Calculated properties

[r²SCAN+rVV10] CrSCl in Pmmn, neutral S on the Cl site, 24-atom supercell: average outward displacement of the defect's nearest neighbors = -0.062 Å, maximum displacement of a host atom from its unrelaxed position = 0.062 Å
[DFT (r2SCAN)] ZrMoO₄ in Cmmm, neutral Zr-site vacancy, 24-atom supercell: average outward displacement of the defect's nearest neighbors = 0.241 Å, maximum displacement of a host atom from its unrelaxed position = 0.313 Å
[DFT (r2SCAN)] CaAl2As2 in R-3m, neutral Ca vacancy, 65-atom cell: average outward displacement of the defect's nearest neighbors = 0.021 Å, maximum displacement of a host atom from its unrelaxed position = 0.080 Å
[DFT (r2SCAN)] Bi₃AsS₃ in P2₁/m, neutral Bi on the S site (site 2 of 3), 28-atom supercell: average outward displacement of the defect's nearest neighbors = 0.018 Å, maximum displacement of a host atom from its unrelaxed position = 0.173 Å
[DFT (r2SCAN)] Zn₆S₅Se in Pm, neutral Zn-site vacancy (site 2 of 6), 24-atom supercell: average outward displacement of the defect's nearest neighbors = -0.044 Å, maximum displacement of a host atom from its unrelaxed position = 0.136 Å
[DFT (r2SCAN)] Ge₇Si in P2₁/m, neutral Ge-site vacancy (site 2 of 7), 64-atom supercell: average outward displacement of the defect's nearest neighbors = -0.356 Å, maximum displacement of a host atom from its unrelaxed position = 0.520 Å
[DFT (r2SCAN)] Sr₂Pt₃AuSi₄ in P4̄m2, neutral Au-site vacancy, 40-atom supercell: average outward displacement of the defect's nearest neighbors = -0.048 Å, maximum displacement of a host atom from its unrelaxed position = 0.086 Å
[DFT (r2SCAN)] Ge₅Si₉C₂ in Pm, neutral Si-site vacancy (site 8 of 9), 32-atom supercell: average outward displacement of the defect's nearest neighbors = 0.065 Å, maximum displacement of a host atom from its unrelaxed position = 0.611 Å
[DFT (r2SCAN)] Zr3AlO in Cmcm, neutral O vacancy, 30-atom cell: average outward displacement of the defect's nearest neighbors = 0.024 Å, maximum displacement of a host atom from its unrelaxed position = 0.109 Å
[DFT (r2SCAN)] Cs₂BiCl₅ in I4mm, neutral Cs-site vacancy, 32-atom supercell: average outward displacement of the defect's nearest neighbors = 0.106 Å, maximum displacement of a host atom from its unrelaxed position = 0.158 Å
[DFT (r2SCAN)] Y₂ZnAl in Amm2, neutral Zn-site vacancy, 24-atom supercell (remark: doubtful: the result may have an error that comes from the set-up or the analysis): average outward displacement of the defect's nearest neighbors = 0.059 Å
[DFT (PBEsol)] Li4CdP2 in R-3m, neutral P-on-Cd antisite, 28-atom cell: average outward displacement of the defect's nearest neighbors = -0.464 Å, maximum displacement of a host atom from its unrelaxed position = 0.566 Å